DFT results

We ran r²SCAN molecular dynamics on the recoil ejection of HfF2 from the surface of fluorinated (001) surface of monoclinic HfO2 with 7.6 bridging F per nm² (15.49 eV recoil along the outward surface normal applied to HfF2 as a unit, bridging ligands included, 4 Hf-O and 2 F-Hf surface bonds, Hf 1.13 Å beneath the topmost atom, 1.06 nm² supercell, T = 0 K, single MD trajectory, fragment taken as the kicked atoms with any ligands carried along, less any that detached) (remark: may be off, as the trajectory didn't conserve energy well) and found that its force pulling the departing fragment back (at 15.17 fs) is 6.52 eV/Å, its force pulling the departing fragment back (at 31.34 fs) is 5.21 eV/Å, its force pulling the departing fragment back (at 49.08 fs) is 4.27 eV/Å, its force pulling the departing fragment back (at 70.08 fs) is 5.18 eV/Å, its force pulling the departing fragment back (at 94.08 fs) is 3.88 eV/Å and its force pulling the departing fragment back (at 127.39 fs) is 3.16 eV/Å.